Computed values

1. Rb2AuInI6 in Cm: HSE06 hybrid DFT theoretical minimum vertical gap between the valence and conduction bands 2.26 eV